Simulation summary

α-cristobalite SiO$_{2}$(101) surface with 2.4 OSi(CH3)3 and 2.4 OH groups per nm², C atom (in a molecule with no bond to the surface; bonded to 2 C and N) of intact adsorbed aniline, surface concentration Γ = 0.61 nm⁻² by PBEsol ΔSCF on r²SCAN+rVV10 geometries (remark: its lab check passed, but had no case like this; one of several forms of this termination) → C 1s core-level binding energy (CLBE, from the surface's pre-adsorption vacuum level, aligned to one measured peak) 290.41 eV